* HfNbO4 in P21/c: r²SCAN ΔHf -3.28 eV/atom
* pyrochlore Sm2Ti2O7: r²SCAN ΔHf -3.60 eV/atom
* CuP2O6 in P2/c: r²SCAN+U+rVV10 ΔHf -2.02 eV/atom
* Pt4Si in Cmmm: LDA ΔHf -0.44 eV/atom
* SrCaO2 in I41/amd, tetragonal: r²SCAN ΔHf -3.06 eV/atom
* Sc17RuTaMo2O36 in P1, triclinic: r²SCAN ΔHf -3.41 eV/atom
* Mg2SI2 in P-3c1, trigonal: r²SCAN+rVV10 ΔHf -1.34 eV/atom
* MoC in I41md, tetragonal: LDA ΔHf -0.21 eV/atom; vs experiment: MoC (phase not stated): formation enthalpy -2 kcal/mol (298 K)
* KYMgGe2Se6 in P312, trigonal: r²SCAN+rVV10 ΔHf -1.13 eV/atom
* Na4Cu2Te2S in Cmcm, orthorhombic: r²SCAN ΔHf -0.75 eV/atom
* Nb4Pt4In3Ga in I-42m, tetragonal: r²SCAN+rVV10 ΔHf -0.57 eV/atom
* Cr3SnC6SbTe2 in P3m1: r²SCAN ΔHf -0.08 eV/atom
* Cs3Li2GeAsP2 in P-1: rev-vdW-DF2 ΔHf -0.54 eV/atom
* Ca9Sc2O12 in C2/m, monoclinic: HSE ΔHf -3.07 eV/atom
* GeO2 in Ia-3d: r²SCAN ΔHf -1.61 eV/atom; vs experiment: GeO2 (phase not stated): formation enthalpy -580 kJ/mol, or -2.004 eV/atom (298 K)
* Ni2Ga3 in P-3m1: r²SCAN ΔHf -0.43 eV/atom
* Mo3Si4 in I4/mmm, tetragonal: r²SCAN ΔHf -0.41 eV/atom
* NaLiS3 in P-1, triclinic: r²SCAN ΔHf -0.83 eV/atom
* La4PtCu2Si3HCl in R3m, rhombohedral: r²SCAN ΔHf -1.04 eV/atom
* Ti19Ge4N16 in R-3m, rhombohedral: r²SCAN ΔHf -1.68 eV/atom
* HgPdO2 in P21/c, monoclinic: r²SCAN+rVV10 ΔHf -0.53 eV/atom
* TlTi11Ge11TaO48 in Amm2: r²SCAN ΔHf -2.47 eV/atom
* LiF in P63/mmc, hexagonal: r²SCAN ΔHf -3.15 eV/atom; vs experiment: LiF (rock salt, Fm-3m): formation enthalpy -146 kcal/mol
* Mg6Cd24SnSe29 in C2, monoclinic: HSEsol ΔHf -0.80 eV/atom